With rVV10, we obtain for GeBi2Se2Te2 (space group R3m, no. 160) (remark: without LO-TO splitting) a highest phonon wavenumber at q = 0 (without LO–TO splitting) of 175 cm^-1.
With DFT-r2SCAN, we obtain for half-Heusler HfPtSn (remark: without LO-TO splitting) a highest phonon wavenumber at q = 0 (without LO–TO splitting) of 173 cm^-1.
Calculations on ReSTe (space group R3m, no. 160) with PBE+D3(BJ) (remark: without LO-TO splitting) yield a highest phonon wavenumber at q = 0 (without LO–TO splitting) of 377 cm^-1.
Calculations on Ca2NI (space group R-3m) with DFT-PBEsol (remark: without LO-TO splitting) yield a highest phonon wavenumber at q = 0 (without LO–TO splitting) of 380 cm^-1.
With GFN1-xTB (tight binding), we obtain for SiSn (space group P63mc, no. 186) (remark: without LO-TO splitting) a highest phonon wavenumber at q = 0 (without LO–TO splitting) of 361 cm^-1.
With PET-OMat-S+D3(BJ) (machine-learned potential), we obtain for Ga2TeSe (space group P-6m2, no. 187) (under 2 GPa) (remark: without LO-TO splitting) a highest phonon wavenumber at q = 0 (without LO–TO splitting) of 300 cm^-1.
With AM05, we obtain for β-CoGa ([110] axis strained by -3.6%, remaining dimensions unchanged) (remark: without LO-TO splitting) a highest phonon wavenumber at q = 0 (without LO–TO splitting) of 305 cm^-1.
Calculations on RbN2 (space group I4/mmm, no. 139) (ε_biax = -0.75% in the (100) plane) with PET-OMat-S (machine-learned potential) (remark: without LO-TO splitting) yield a highest phonon wavenumber at q = 0 (without LO–TO splitting) of 1949 cm^-1.